Relaxed structures from a DFT study of these cases:
- W on Ga's site with added H near the interface of amorphous Al2O3 on β-Ga2O3(-201)
- W on Ga's site near the interface of amorphous Al2O3 on β-Ga2O3(-201)

They can include metastable forms and reference structures, such as a clean host or a free molecule. Learned potentials proposed many of the starting structures, and made any amorphous part.

A periodic cell (Al48Ga59HO162W, charge -4), relaxed in r2SCAN:
271
Lattice="10.5862 0 0 0.3246 10.5813 0 0 0 25.3893" pbc="T T T"
Al 0.491 9.942 0.017
Ga 5.984 8.695 0.09
Ga 3.702 6.658 0.2
Ga 9.898 2.259 0.328
Ga 7.842 0.151 0.384
Ga 1.718 4.228 0.45
O 3.407 4.855 0.807
O 5.472 6.945 0.754
O 0.427 5.514 1.048
O 7.625 9.083 1.005
O 1.002 2.664 1.075
O 6.236 4.019 1.124
O 8.415 6.135 1.132
O 4.792 9.958 1.07
O 9.611 0.471 1.154
O 6.67 1.438 1.229
O 3.905 1.909 1.21
O 2.631 7.694 1.264
O 10.514 8.5 1.29
O 1.87 10.428 1.296
O 8.841 3.387 1.394
Ga 6.476 5.884 1.998
Ga 4.365 3.755 2.073
Ga 2.097 1.595 2.22
Ga 1.062 7.187 2.24
Ga 8.707 8.027 2.166
Ga 3.24 9.272 2.151
Ga 5.091 0.785 2.396
Ga 7.293 2.894 2.456
Ga 9.402 4.946 2.469
Ga 10.856 10.109 2.619
O 2.781 3.206 3.137
O 4.964 5.306 3.103
O 7.141 7.359 3.127
O 9.914 6.715 3.242
O 3.336 0.375 3.277
O 5.524 2.519 3.307
O 7.684 4.633 3.34
O 2.097 6.024 3.414
O 4.309 8.181 3.4
O 1.506 8.828 3.397
O 9.272 9.444 3.439
O 0.645 1.071 3.473
O 6.474 10.245 3.489
O 8.345 1.752 3.572
O 10.545 3.922 3.557
Ga 3.812 6.486 3.964
Ga 6.009 8.523 4.023
Ga 1.685 4.351 4.075
Ga 7.807 0.095 4.163
Ga 10.024 2.259 4.15
Ga 3.203 0.508 5.147
Ga 9.756 6.884 5.126
Ga 5.384 2.641 5.177
Ga 7.571 4.761 5.201
Ga 1.384 8.949 5.245
O 4.907 0.946 5.703
O 7.086 3.066 5.73
O 9.279 5.202 5.724
O 0.858 7.269 5.744
O 3.075 9.418 5.75
O 4.223 3.837 5.917
O 1.496 4.478 5.94
O 6.421 5.96 5.941
O 3.676 6.603 5.874
O 5.873 8.708 5.906
O 7.69 0.255 6.003
O 2.063 1.7 5.956
O 9.868 2.373 5.994
O 8.613 8.054 5.963
O 10.793 10.155 5.99
Ga 4.87 5.366 6.941
Ga 0.505 1.122 6.993
Ga 8.1 2.02 7.022
Ga 2.689 3.231 6.967
Ga 10.291 4.133 6.992
Ga 1.909 6.222 6.961
Ga 7.062 7.481 6.98
Ga 4.107 8.341 6.955
Ga 9.234 9.583 7.012
Ga 6.256 10.478 6.985
O 9.307 0.763 8.026
O 6.542 1.438 8.023
O 0.905 2.87 7.98
O 8.725 3.565 8.002
O 3.122 5 7.972
O 0.375 5.642 8.04
O 5.295 7.122 7.984
O 2.537 7.755 7.994
O 7.463 9.229 8.017
O 4.718 9.884 7.987
O 1.546 0.048 8.235
O 3.732 2.173 8.204
O 5.909 4.292 8.194
O 8.097 6.41 8.243
O 10.276 8.509 8.25
Ga 3.247 0.493 8.792
Ga 5.403 2.639 8.831
Ga 7.581 4.742 8.842
Ga 9.79 6.829 8.826
Ga 1.39 8.948 8.802
Ga 0.723 2.999 9.835
Ga 3.028 5.102 9.832
Ga 9.156 0.882 9.89
Ga 5.179 7.272 9.856
Ga 7.342 9.375 9.885
O 2.427 3.433 10.34
O 0.28 1.307 10.419
O 4.724 5.571 10.367
O 6.88 7.685 10.443
O 10.059 4.166 10.522
O 9.047 9.765 10.453
O 5.858 0.012 10.643
O 3.111 0.632 10.648
O 7.976 2.085 10.643
O 4.044 8.506 10.607
O 5.22 2.8 10.698
O 7.437 4.88 10.698
O 9.74 6.944 10.717
O 1.262 9.032 10.684
O 2.047 6.244 10.91
Ga 1.33 0.271 11.676
Ga 6.438 1.54 11.705
Ga 3.437 2.409 11.678
Ga 8.574 3.604 11.698
Ga 10.685 5.538 11.695
Ga 7.841 6.609 11.743
Ga 2.551 7.961 11.713
Ga 10.106 8.678 11.71
Ga 4.657 10.014 11.687
Ga 5.572 4.562 11.764
O 3.759 4.128 12.533
O 4.712 1.229 12.748
O 1.95 1.747 12.669
O 6.821 3.287 12.75
O 6.278 6.073 12.699
O 8.549 8.142 12.712
O 2.896 9.648 12.728
O 10.701 10.233 12.679
O 9.749 2.598 12.819
O 8.985 5.385 12.812
O 7.549 0.458 12.86
O 3.544 6.903 12.935
O 5.714 8.932 12.868
W 2.2 5.366 13.014
O 0.865 7.467 12.956
Ga 9.262 0.933 13.383
Ga 0.926 3.163 13.362
Ga 7.399 9.366 13.46
Ga 5.189 7.278 13.553
H 0.743 4.986 13.692
Al 2.753 9.815 14.52
Al 4.624 1.299 14.561
Al 6.821 3.389 14.565
Al 8.926 5.542 14.665
Al 0.539 7.669 14.732
O 6.279 1.758 15.028
O 5.557 4.526 15.038
O 2.489 5.244 14.963
O 4.42 10.243 14.991
O 8.472 3.862 15.063
O 1.288 0.363 15.215
O 9.071 0.997 15.214
O 0.64 2.982 15.242
O 10.54 6.051 15.229
O 2.141 8.308 15.249
O 3.496 2.485 15.265
O 7.252 9.498 15.298
O 7.805 6.683 15.402
O 5.257 7.457 15.356
O 9.935 8.783 15.445
Al 3.82 4.287 15.777
Al 1.869 1.924 16.074
Al 7.283 0.693 16.175
Al 9.587 2.736 16.207
Al 6.004 5.968 16.21
Al 5.531 9.079 16.198
Al 10.472 10.389 16.23
Al 1.171 5.114 16.399
Al 8.365 8.215 16.401
O 4.436 5.458 17.026
O 5.648 0.15 17.083
O 7.973 2.256 17.087
Al 2.353 8.297 17.055
O 0.066 1.413 17.192
O 2.489 3.968 17.178
O 10.336 4.207 17.222
O 1.437 6.763 17.331
O 3.938 9.101 17.305
O 8.718 10.22 17.276
O 7.023 5.056 17.373
O 6.69 8.077 17.386
O 2.606 1.085 17.531
O 1.029 9.471 17.484
O 9.26 7.174 17.727
Al 4.088 0.211 17.905
Al 1.098 0.457 18.275
O 5.267 3.201 18.308
Al 7.074 3.311 18.259
Al 3.909 4.344 18.435
Al 8.188 5.876 18.351
Al 0.282 7.397 18.663
Al 7.89 0.467 18.877
Al 10.209 4.095 18.959
O 8.481 4.252 19.139
Al 6.64 8.266 19.14
O 6.89 1.814 19.379
O 4.368 0.543 19.626
O 10.733 5.742 19.567
O 2.158 7.944 19.57
O 4.172 5.63 19.696
O 7.461 6.766 19.712
O 4.956 8.42 19.744
O 7.622 9.566 19.747
O 1.241 0.174 19.947
O 9.268 0.59 19.905
O 0.455 2.866 19.877
O 3.422 3.154 19.91
O 10.345 8.545 19.938
Al 5.219 2.285 20.009
Al 3.655 7.241 20.119
Al 1.96 3.134 20.78
Al 1.291 9.11 20.811
Al 4.458 9.835 20.783
Al 10.603 1.267 20.902
Al 9.119 9.57 20.883
O 5.868 3.791 20.977
Al 5.012 5.324 21.312
Al 0.333 5.85 21.311
Al 7.98 6.475 21.38
O 1.625 4.677 21.714
O 9.253 5.25 21.848
O 4.096 6.918 21.821
O 2.957 9.464 21.75
O 5.39 1.518 21.885
O 1.616 1.861 21.931
O 8.679 8.002 21.92
O 10.669 10.223 21.94
O 0.951 7.345 21.993
O 6.404 6.27 22.076
O 5.571 9.37 22.079
O 9.533 2.202 22.229
O 8.186 10.538 22.316
Al 6.185 0.152 22.681
Al 5.618 3.138 22.684
O 4.293 4.425 22.752
Al 5.499 7.685 22.8
Al 8.912 3.729 22.873
Al 9.302 0.64 23.197
Al 2.658 4.764 23.166
O 7.216 3.699 23.46
Al 3.136 9.431 23.534
Al 1.768 1.734 23.652
Al 1.015 7.385 23.724
Al 8.648 8.293 23.662
O 6.942 7.974 23.977
O 3.08 0.547 24.085
O 2.084 3.41 24.155
O 2.226 6.149 24.207
O 9.902 7.045 24.228
O 4.305 8.202 24.182
O 0.272 1.031 24.343
O 1.565 8.963 24.253
O 5.286 2.434 24.365
O 9.772 4.142 24.389
O 9.45 9.723 24.389
O 6.241 10.53 24.46
O 8.288 1.675 24.653
Al 4.526 0.986 25.113
Al 6.833 2.891 25.103
Al 9.615 5.653 25.278

A periodic cell (Al48Ga59HO162W, charge -1, net moment 1 μB), relaxed in r2SCAN:
271
Lattice="10.5862 0 0 0.3246 10.5813 0 0 0 25.3893" pbc="T T T"
Al 0.455 9.921 0.035
Ga 5.969 8.679 0.126
Ga 3.684 6.654 0.219
Ga 7.826 0.139 0.422
Ga 9.876 2.242 0.35
Ga 1.695 4.225 0.46
O 3.387 4.851 0.811
O 5.455 6.938 0.778
O 7.605 9.072 1.032
O 0.987 2.656 1.08
O 6.212 4.015 1.146
O 0.401 5.508 1.058
O 4.767 9.953 1.096
O 9.588 0.462 1.178
O 3.884 1.907 1.234
O 8.395 6.134 1.15
O 6.653 1.435 1.253
O 2.615 7.694 1.274
O 10.498 8.49 1.298
O 1.851 10.426 1.308
O 8.821 3.389 1.394
Ga 6.471 5.884 2.017
Ga 4.352 3.762 2.085
Ga 2.088 1.598 2.232
Ga 1.051 7.188 2.245
Ga 8.702 8.023 2.18
Ga 3.22 9.273 2.167
Ga 5.077 0.795 2.42
Ga 7.282 2.902 2.475
Ga 9.398 4.949 2.47
Ga 10.856 10.114 2.633
O 2.773 3.213 3.15
O 4.953 5.309 3.119
O 7.135 7.36 3.147
O 9.914 6.719 3.247
O 3.329 0.383 3.295
O 5.518 2.529 3.326
O 7.681 4.643 3.343
O 2.091 6.031 3.419
O 4.303 8.188 3.409
O 1.508 8.832 3.402
O 9.271 9.446 3.444
O 0.644 1.078 3.483
O 6.471 10.257 3.498
O 8.346 1.768 3.581
O 10.542 3.931 3.555
Ga 3.803 6.495 3.962
Ga 6.004 8.536 4.013
Ga 7.811 0.105 4.147
Ga 10.027 2.269 4.147
Ga 1.679 4.361 4.074
Ga 9.782 6.896 5.124
Ga 3.219 0.533 5.156
Ga 5.403 2.667 5.19
Ga 7.585 4.789 5.196
Ga 1.412 8.961 5.247
O 4.921 0.975 5.715
O 7.106 3.098 5.737
O 9.294 5.219 5.716
O 0.879 7.287 5.742
O 3.096 9.442 5.755
O 4.245 3.859 5.937
O 1.516 4.498 5.938
O 6.431 5.986 5.927
O 3.684 6.619 5.871
O 8.638 8.079 5.933
O 5.886 8.734 5.895
O 7.721 0.284 5.984
O 2.092 1.73 5.968
O 9.91 2.404 5.992
O 10.826 10.183 5.963
Ga 4.879 5.403 6.937
Ga 7.081 7.515 6.941
Ga 0.539 1.142 6.981
Ga 8.143 2.043 6.998
Ga 2.709 3.268 6.978
Ga 10.33 4.158 6.979
Ga 1.931 6.249 6.965
Ga 4.127 8.37 6.951
Ga 9.27 9.607 6.97
Ga 6.286 10.503 6.965
O 9.367 0.792 7.987
O 6.581 1.466 7.992
O 0.962 2.916 8.009
O 8.778 3.584 7.997
O 3.13 5.033 7.998
O 0.383 5.675 8.011
O 5.315 7.148 7.965
O 2.565 7.786 7.985
O 7.503 9.266 7.969
O 4.75 9.908 7.995
O 1.571 0.073 8.23
O 3.743 2.213 8.228
O 5.926 4.335 8.186
O 8.12 6.449 8.185
O 10.309 8.552 8.22
Ga 3.267 0.523 8.77
Ga 5.436 2.663 8.775
Ga 7.617 4.779 8.75
Ga 9.808 6.875 8.771
Ga 1.421 8.969 8.805
Ga 9.282 0.926 9.837
Ga 5.225 7.298 9.832
Ga 7.395 9.439 9.824
Ga 0.865 3.061 9.864
Ga 3.021 5.183 9.869
O 0.381 1.376 10.429
O 4.723 5.616 10.386
O 6.926 7.755 10.365
O 9.091 9.844 10.418
O 2.542 3.515 10.482
O 5.9 0.077 10.566
O 3.149 0.673 10.647
O 8.117 2.14 10.557
O 5.329 2.825 10.644
O 10.306 4.278 10.646
O 7.554 4.918 10.614
O 9.705 7.026 10.649
O 1.862 6.312 10.75
O 4.059 8.448 10.67
O 1.304 9.08 10.671
Ga 6.566 1.572 11.594
Ga 8.748 3.662 11.603
Ga 5.818 4.583 11.596
Ga 7.958 6.705 11.645
Ga 4.684 10.051 11.595
Ga 1.414 0.322 11.678
Ga 3.595 2.46 11.697
Ga 0.261 5.816 11.702
Ga 2.516 7.844 11.734
Ga 10.144 8.778 11.661
O 6.356 6.201 12.515
O 7.041 3.269 12.611
O 4.763 1.248 12.726
O 2.042 1.904 12.692
O 4.269 4.054 12.701
O 8.589 8.225 12.668
O 2.908 9.625 12.699
O 10.769 10.306 12.655
O 7.604 0.528 12.826
O 9.809 2.625 12.813
O 9.13 5.451 12.764
O 0.711 7.495 12.812
O 5.788 9.075 12.771
H 1.151 4.633 12.855
O 3.558 6.807 13.011
Ga 5.271 7.44 13.344
Ga 9.312 0.961 13.358
Ga 0.899 3.163 13.421
Ga 7.464 9.438 13.423
W 3.975 5.161 14.256
Al 7.02 3.323 14.389
Al 4.661 1.242 14.529
Al 2.793 9.713 14.471
O 5.997 4.702 14.649
Al 9.014 5.521 14.601
Al 0.544 7.608 14.626
O 4.446 10.185 14.938
O 6.294 1.81 15.003
O 8.603 3.829 15.037
O 2.321 5.092 15.019
O 1.268 0.204 15.167
O 9.086 0.992 15.194
O 0.71 2.887 15.234
O 10.616 5.993 15.156
O 5.441 7.565 15.172
O 2.152 8.209 15.183
O 7.294 9.563 15.259
O 7.917 6.68 15.373
O 9.961 8.735 15.41
O 3.492 2.251 15.468
Al 6.218 6.041 15.931
Al 1.784 1.668 16.042
Al 7.308 0.69 16.125
Al 5.566 9.101 16.135
Al 9.62 2.715 16.206
O 4.446 5.443 16.214
Al 10.457 10.323 16.2
Al 3.977 3.706 16.443
Al 8.411 8.226 16.396
Al 1.186 5.155 16.472
Al 2.325 8.278 16.992
O 5.624 0.154 17.06
O 0.096 1.355 17.14
O 7.963 2.247 17.081
O 10.393 4.153 17.22
O 3.929 9.05 17.249
O 6.911 5.115 17.325
O 6.704 8.085 17.339
O 8.72 10.21 17.253
O 1.438 6.762 17.355
O 2.537 4.105 17.485
O 1.008 9.424 17.476
O 2.566 1.009 17.582
O 9.258 7.156 17.717
Al 4.068 0.131 17.917
O 5.027 3.355 17.877
Al 6.973 3.357 18.139
Al 1.045 0.392 18.312
Al 8.125 5.899 18.314
Al 0.272 7.402 18.69
Al 7.797 0.5 18.83
Al 3.713 4.13 18.831
Al 10.163 4.09 18.961
O 8.414 4.249 19.037
Al 6.595 8.26 19.106
O 6.663 1.871 19.223
O 10.698 5.725 19.571
O 2.086 7.901 19.621
O 4.352 0.452 19.664
O 4.13 5.575 19.699
O 7.416 6.766 19.695
O 4.897 8.35 19.719
O 7.532 9.601 19.715
O 9.145 0.646 19.898
O 0.415 2.858 19.895
O 10.276 8.559 19.933
O 1.152 0.149 19.981
O 3.419 2.941 20.085
Al 3.586 7.195 20.142
Al 5.201 2.065 20.262
Al 4.399 9.726 20.803
Al 10.506 1.243 20.924
Al 1.873 3.056 20.877
Al 1.21 9.078 20.862
Al 9.037 9.578 20.877
O 5.782 3.72 20.962
Al 0.302 5.82 21.319
Al 5.008 5.3 21.359
Al 7.959 6.472 21.367
O 1.625 4.651 21.709
O 9.216 5.224 21.83
O 4.076 6.867 21.822
O 2.905 9.415 21.773
O 8.621 8.003 21.915
O 10.581 10.208 21.937
O 5.383 1.468 21.967
O 1.528 1.793 21.989
O 0.897 7.325 22.002
O 6.392 6.231 22.081
O 5.533 9.315 22.085
O 9.467 2.186 22.239
O 8.13 10.526 22.322
Al 6.148 0.067 22.746
Al 5.588 3.123 22.76
O 4.278 4.407 22.781
Al 5.476 7.643 22.834
Al 8.874 3.719 22.892
Al 9.243 0.628 23.227
Al 2.637 4.749 23.192
O 7.177 3.687 23.481
Al 3.097 9.401 23.564
Al 1.727 1.703 23.708
Al 0.974 7.364 23.739
Al 8.616 8.273 23.668
O 6.91 7.955 23.992
O 3.05 0.519 24.108
O 2.061 3.39 24.164
O 2.188 6.131 24.216
O 9.86 7.026 24.229
O 4.265 8.158 24.193
O 1.519 8.945 24.262
O 0.224 1.01 24.367
O 5.261 2.404 24.404
O 9.747 4.137 24.39
O 9.403 9.708 24.405
O 6.196 10.491 24.499
O 8.253 1.657 24.671
Al 6.811 2.867 25.145
Al 4.487 0.956 25.153
Al 9.582 5.641 25.288

A periodic cell (Al48Ga59HO162W, charge +2), relaxed in r2SCAN:
271
Lattice="10.5862 0 0 0.3246 10.5813 0 0 0 25.3893" pbc="T T T"
Al 0.461 9.935 0.028
Ga 5.973 8.678 0.131
Ga 3.683 6.654 0.214
Ga 9.883 2.254 0.347
Ga 7.829 0.141 0.418
Ga 1.693 4.233 0.444
O 3.38 4.854 0.828
O 5.449 6.94 0.794
O 7.604 9.076 1.048
O 0.987 2.672 1.096
O 0.399 5.513 1.076
O 4.767 9.947 1.105
O 9.592 0.468 1.184
O 3.886 1.909 1.238
O 6.212 4.014 1.157
O 8.39 6.131 1.163
O 6.655 1.427 1.268
O 2.615 7.686 1.284
O 10.49 8.489 1.309
O 1.852 10.428 1.314
O 8.824 3.38 1.418
Ga 6.465 5.877 2.013
Ga 4.347 3.755 2.079
Ga 2.086 1.596 2.224
Ga 1.042 7.179 2.232
Ga 8.697 8.018 2.18
Ga 3.218 9.271 2.155
Ga 5.078 0.785 2.408
Ga 7.277 2.891 2.472
Ga 9.391 4.941 2.47
Ga 10.849 10.107 2.624
O 4.95 5.298 3.134
O 2.778 3.199 3.174
O 7.132 7.349 3.164
O 3.326 0.379 3.293
O 5.514 2.518 3.333
O 9.901 6.71 3.255
O 7.674 4.631 3.354
O 2.072 6.032 3.435
O 4.286 8.19 3.426
O 1.497 8.826 3.401
O 0.641 1.066 3.498
O 9.271 9.436 3.464
O 6.453 10.256 3.525
O 8.324 1.769 3.614
O 10.523 3.933 3.583
Ga 3.79 6.491 3.933
Ga 5.994 8.528 3.998
Ga 7.802 0.095 4.139
Ga 10.018 2.259 4.13
Ga 1.667 4.352 4.053
Ga 3.201 0.517 5.136
Ga 9.76 6.883 5.113
Ga 5.39 2.64 5.178
Ga 7.57 4.766 5.189
Ga 1.39 8.954 5.229
O 4.89 0.965 5.742
O 9.265 5.216 5.742
O 7.073 3.093 5.777
O 0.846 7.288 5.754
O 3.065 9.441 5.768
O 1.506 4.485 5.931
O 3.674 6.601 5.86
O 8.617 8.052 5.948
O 5.866 8.7 5.896
O 7.693 0.259 5.99
O 2.08 1.706 5.976
O 9.886 2.39 5.991
O 4.245 3.827 5.959
O 6.425 5.952 5.957
O 10.804 10.16 5.985
Ga 4.864 5.38 6.921
Ga 1.91 6.232 6.926
Ga 7.064 7.488 6.939
Ga 4.111 8.339 6.915
Ga 6.266 10.472 6.949
Ga 0.51 1.132 6.962
Ga 8.121 2.018 6.988
Ga 2.69 3.246 6.954
Ga 10.308 4.139 6.958
Ga 9.239 9.587 6.962
O 9.325 0.779 7.995
O 6.566 1.431 8.018
O 0.939 2.905 7.995
O 8.763 3.553 8.021
O 3.118 5.021 7.973
O 0.366 5.648 8.007
O 5.28 7.112 7.979
O 2.545 7.771 7.961
O 7.463 9.227 7.979
O 4.738 9.866 7.99
O 1.534 0.077 8.226
O 8.086 6.439 8.225
O 10.259 8.538 8.23
O 3.711 2.207 8.251
O 5.885 4.342 8.252
Ga 3.249 0.49 8.702
Ga 5.419 2.642 8.748
Ga 7.603 4.757 8.742
Ga 1.383 8.96 8.723
Ga 9.793 6.849 8.755
Ga 9.186 0.934 9.832
Ga 0.802 3.049 9.833
Ga 2.96 5.182 9.801
Ga 5.176 7.245 9.825
Ga 7.332 9.381 9.822
O 0.291 1.381 10.422
O 6.849 7.707 10.434
O 9.009 9.844 10.422
O 2.486 3.518 10.465
O 4.631 5.603 10.502
O 1.746 6.42 10.519
O 5.849 0.002 10.608
O 3.119 0.601 10.589
O 8.035 2.132 10.638
O 5.282 2.796 10.649
O 7.517 4.899 10.634
O 9.651 7.017 10.645
O 1.23 9.125 10.606
O 10.256 4.242 10.664
O 4.007 8.401 10.658
Ga 3.532 2.286 11.518
Ga 1.329 0.271 11.6
Ga 6.49 1.523 11.638
Ga 5.832 4.527 11.569
Ga 2.409 7.939 11.611
Ga 10.062 8.766 11.616
Ga 4.656 9.957 11.624
Ga 8.698 3.65 11.657
Ga 0.223 5.793 11.66
Ga 7.921 6.663 11.67
H 2.479 5.753 11.964
O 2.012 1.787 12.61
O 10.707 10.266 12.639
O 4.719 1.192 12.689
O 6.913 3.326 12.727
O 4.174 3.931 12.713
O 6.374 6.048 12.678
O 8.564 8.179 12.683
O 2.869 9.595 12.656
O 7.516 0.471 12.846
O 9.707 2.56 12.847
O 9.146 5.425 12.757
O 0.753 7.486 12.769
O 5.741 8.942 12.838
O 1.293 4.579 12.966
O 3.62 6.909 13.118
Ga 9.214 0.88 13.369
Ga 0.807 2.857 13.45
W 3.048 5.161 13.359
Ga 7.422 9.38 13.444
Ga 5.375 7.312 13.529
Al 2.776 9.745 14.437
Al 4.646 1.224 14.503
Al 6.859 3.418 14.538
Al 9.097 5.521 14.588
Al 0.534 7.672 14.608
O 4.435 10.17 14.92
O 6.261 1.798 14.995
O 1.287 0.287 15.113
O 8.515 3.902 15.065
O 10.724 6.004 15.114
O 9.069 0.999 15.196
O 5.592 4.58 15.218
O 2.704 5.142 15.168
O 2.139 8.254 15.165
O 3.501 2.359 15.326
O 0.726 2.941 15.259
O 7.969 6.701 15.304
O 7.248 9.513 15.273
O 5.322 7.398 15.358
O 9.958 8.781 15.398
Al 1.827 1.719 16.038
Al 6.425 6.128 16.014
Al 7.272 0.71 16.141
Al 9.608 2.748 16.232
Al 4.119 3.846 16.171
Al 5.541 9.089 16.19
Al 10.46 10.374 16.206
Al 1.257 5.207 16.489
Al 8.445 8.317 16.46
O 7.949 2.29 17.047
Al 2.312 8.343 16.992
O 5.613 0.157 17.055
O 0.089 1.397 17.13
O 10.463 4.189 17.216
O 8.701 10.219 17.247
O 2.72 4.271 17.347
O 1.461 6.811 17.341
O 3.926 9.081 17.253
O 6.928 5.235 17.424
O 6.728 8.074 17.351
O 1.02 9.503 17.445
O 2.588 1.071 17.557
O 5.098 3.485 17.696
O 9.292 7.189 17.71
Al 4.07 0.162 17.941
Al 6.982 3.389 18.139
Al 1.049 0.459 18.318
Al 8.211 5.932 18.401
Al 3.809 4.139 18.739
Al 0.31 7.416 18.724
Al 7.792 0.512 18.864
Al 10.204 4.09 18.96
O 8.456 4.237 19.011
Al 6.611 8.258 19.143
O 6.631 1.889 19.178
O 10.691 5.738 19.567
O 2.088 7.903 19.602
O 4.356 0.452 19.677
O 4.172 5.582 19.652
O 7.471 6.795 19.742
O 4.904 8.353 19.71
O 7.542 9.614 19.723
O 9.164 0.677 19.889
O 0.476 2.852 19.852
O 10.289 8.582 19.934
O 1.178 0.159 19.973
O 3.463 2.945 19.98
Al 3.594 7.188 20.129
Al 5.208 2.062 20.285
Al 1.936 3.062 20.838
Al 4.407 9.72 20.814
Al 10.536 1.258 20.93
O 5.8 3.718 20.945
Al 1.225 9.093 20.87
Al 9.055 9.59 20.899
Al 5.024 5.3 21.344
Al 0.321 5.817 21.325
Al 7.981 6.488 21.423
O 1.657 4.653 21.676
O 9.238 5.23 21.843
O 4.082 6.858 21.804
O 2.911 9.41 21.775
O 8.643 8.025 21.942
O 10.599 10.227 21.934
O 5.392 1.47 21.976
O 1.573 1.812 21.964
O 0.909 7.326 22
O 6.399 6.23 22.09
O 5.546 9.311 22.089
O 9.5 2.202 22.238
O 8.143 10.554 22.315
Al 6.16 0.065 22.754
Al 5.603 3.129 22.763
O 4.283 4.395 22.755
Al 5.48 7.638 22.84
Al 8.892 3.724 22.904
Al 9.254 0.645 23.228
Al 2.647 4.75 23.179
O 7.19 3.696 23.482
Al 3.101 9.401 23.569
Al 1.74 1.71 23.691
Al 0.981 7.365 23.74
Al 8.625 8.278 23.696
O 6.915 7.954 24.003
O 3.057 0.522 24.106
O 2.062 3.397 24.158
O 2.192 6.124 24.219
O 9.869 7.03 24.242
O 4.265 8.148 24.196
O 1.523 8.947 24.267
O 0.235 1.022 24.366
O 5.27 2.414 24.408
O 9.754 4.133 24.415
O 9.405 9.723 24.41
O 6.204 10.494 24.509
O 8.259 1.669 24.679
Al 4.491 0.968 25.144
Al 6.82 2.877 25.141
Al 9.584 5.647 25.298
